DFT results

Compound & Theory & Remark & Result \\
\hline
amorphous Zr77Ti16B7 & DFT (r2SCAN) & a learned potential made the glass; some cells are partly ordered; this method failed its lab check & κ_tot at 100 K 2.04 W/(m K); κ_tot at 150 K 2.87 W/(m K); κ_tot at 200 K 3.67 W/(m K); κ_tot at 250 K 4.47 W/(m K); κ_tot at 400 K 6.88 W/(m K); κ_tot at 500 K 8.49 W/(m K) \\
a-N₀.₄₂W₀.₄₁Si₀.₁₇ & DFT (r2SCAN) & a learned potential made the glass; this method failed its lab check & κ_tot at 600 K 3.61 W/(m K) \\
a-W₀.₇₇N₀.₁₈Si₀.₀₅ & DFT (r2SCAN) & a learned potential made the glass; some cells are partly ordered; this method failed its lab check & κ_tot at 600 K 9.15 W/(m K) \\
Zr₀.₆₂Si₀.₃₈ amorphous alloy & DFT (r2SCAN) & a learned potential made the glass; this method failed its lab check & κ_tot at 600 K 7.41 W/(m K) \\